Computed values

* tetragonal CoAg (P4/nmm), (110) slab, 5.8 Å thin film: DFT (PBEsol) total magnetic moment per atom 0.91 μ_B/atom
* Fe3Ni, (111) film, about 8 Å thick: DFT (PBE) total magnetic moment per atom 2.10 μ_B/atom
* orthorhombic CrGe2Se2S (Immm): SCAN total magnetic moment per atom 0.67 μ_B/atom
* hexagonal Mn3Sn (P6_3/mmc), (0001) slab, 8.5 Å thin film: DFT (PBE) total magnetic moment per atom 1.62 μ_B/atom
* NiO, (001) film, t ≈ 8 Å, outermost Ni atoms replaced with Zn: DFT (PBE) total magnetic moment per atom 0.48 μ_B/atom
* tetragonal LaMnFeGe2 (I-4m2): DFT (PBE) total magnetic moment per atom 0.53 μ_B/atom
* tetragonal Ba2CoMnO5 (P4/mmm): LDA+U total magnetic moment per atom 0.82 μ_B/atom
* rutile VO2 (P4_2/mnm), (001) slab, 7.0 Å thin film: DFT (LDA) total magnetic moment per atom 0.11 μ_B/atom
* alpha-TiBr3: DFT (LDA) total magnetic moment per atom 0.25 μ_B/atom
* monoclinic IrCo (C2/m): DFT (PBEsol) (remark: doubtful) total magnetic moment per atom 0.48 μ_B/atom
* PbMnCl2I2 (P2/m): DFT (PBE) total magnetic moment per atom 0.83 μ_B/atom
* tetragonal Mn2CoCuSb2 (P-4m2): DFT (PBEsol) total magnetic moment per atom 1.33 μ_B/atom